Calculated properties

amorphous SiO2 with 4.1 OH per nm², bis(ethylcyclopentadienyl)ruthenium adsorbed on a full inhibitor layer of dichlorodimethylsilane (bound by SiMe2Cl2 + H* → SiC2H6Cl* + HCl; 2.8 per nm²), less one molecule per cell,, 1.45 nm² cell
functional: transition-state theory on r²SCAN+rVV10
remark: not checked against measurements; one patch of a glass that a learned potential made; the slab has a lower form; with estimated vibrations
Arrhenius activation energy of molecular desorption (250 °C): 0.73 eV
log10 of the prefactor of molecular desorption in s⁻¹ (250 °C): 18.2
log10 of the rate constant of molecular desorption in s⁻¹ (150 °C): 9.5
log10 of the rate constant of molecular desorption in s⁻¹ (250 °C): 11.2
log10 of the rate constant of molecular desorption in s⁻¹ (350 °C): 12.3